DFT results

Calculations on the band of the C-H stretch of CH3 bonded to C (the 2nd highest in wavenumber of 3 such; one mode per cell) at the reacting site after the step Cu(acac)2 → Cu(acac)* + acac* on bare Ru(0001) (1.0 nm² cell) with r2SCAN+rVV10 (remark: not checked against measurements; the product may have lower forms) yield a per-cell infrared absorption intensity for light polarized normal to the surface of 1.1 km/mol.
Calculations on the band of the Si-O stretch of OH bonded to Si (mixed with the antisymmetric Si-N stretch of NH bonded to two Si; the lower in wavenumber of 2 such; 6 modes per cell) on (0001) face of beta-Si₃N₄ carrying 6.0 OH sites and 6.0 NH sites per nm² (cell area 1.5 nm²) with PBEsol (remark: not checked against measurements) yield a per-cell infrared absorption intensity for light polarized normal to the surface of 0.5 km/mol.
Calculations on the band of the O-H stretch of OH bonded to Si (2 modes per cell) at the reacting site after the step Hf-O-H* + HfCl4 → Hf-O-HfCl3* + HCl (earlier: HfCl4 binds at O-H and loses Cl as HCl, then H2O replaces the grafted group's Cl with OH, releasing HCl (three times)) on α-cristobalite SiO₂(101) slab bearing 4.9 single silanols (≡Si-OH) per square nanometer of surface (cell area 1.6 nm²) with rev-vdW-DF2 (remark: not checked against measurements; the product may have lower forms) yield a per-cell infrared absorption intensity for light polarized normal to the surface of 15 km/mol.
With PBEsol, we obtain for the band of the Si-H stretch of SiH bonded to three Si (one mode per cell) beside the reacting site before the step SnH4(g) → SnH3* + H* (at two bonded surface atoms (bare Si and bare Si)) on otherwise H-passivated (110) surface of Si (cell area 1.3 nm²) (remark: not checked against measurements; rough, from few k-points) a total in-plane IR intensity per cell (both components added) of 83 km/mol.
Calculations on the band of the antisymmetric Mo-F stretch of F bonded to Mo (mixed with the Mo-O stretch of OH bonded to Hf and Mo; one mode per cell) at the reacting site after the step O-MoF5* + H2O → O-MoF4(OH)* + HF (earlier: MoF6 binds at O-H and loses F as HF) on hydroxylated (1̄11)-oriented monoclinic HfO₂ surface with 2.3 × 10¹⁴ terminal and 2.3 × 10¹⁴ bridging OH per cm² (cell area 1.3 nm²) with rev-vdW-DF2 (remark: not checked against measurements; other bonds also changed, which the equation doesn't show; the product may have lower forms) yield a per-cell infrared absorption intensity for light polarized normal to the surface of 0.8 km/mol.
Calculations on the band of the Ga-O stretch of O bonded to Ga and Si (the higher in wavenumber of 2 such; one mode per cell) at the reacting site after the step O-H* + O-Si(SiCl3)Cl2* → (O)2Si(SiCl3)Cl* + HCl (earlier: Si2Cl6 binds at O-H and loses Cl as HCl; SiCl3 = trichlorosilyl) on amorphous InGaZnO₄ with 6.9 OH/nm² (cell area 1.2 nm²) with PBEsol (remark: not checked against measurements; one small patch, and a learned potential made the glass; another conformer than in r2SCAN+rVV10; a dipole slope is far from the other methods'; the product may have lower forms) yield a per-cell infrared absorption intensity for light polarized normal to the surface of 0.1 km/mol.
Calculations on the band of the bend of OH bonded to two Al (the highest in wavenumber of 4 such; 4 modes per cell) at the reacting site after the step O-H* + MoF6 → O-MoF5* + HF on hydroxylated α-Al₂O₃(0001) surface with 15.3 bridging OH groups per nm² (cell area 1.4 nm²) with rev-vdW-DF2 (remark: not checked against measurements; the product may have lower forms) yield a per-cell infrared absorption intensity for light polarized normal to the surface of 34 km/mol.
With PBEsol, we obtain for the band of the antisymmetric N-H stretch of NH2 bonded to Mo and N (one mode per cell) at the reacting site after the step N2H4 → NHNH2* + H* (N2H4 dissociates at a bond to H) on Mo(110) with O occupying threefold hollows at half-monolayer coverage, (2×1) (cell area 1.1 nm²) (remark: not checked against measurements; the product may have lower forms) a per-cell infrared absorption intensity for light polarized normal to the surface of 0.5 km/mol.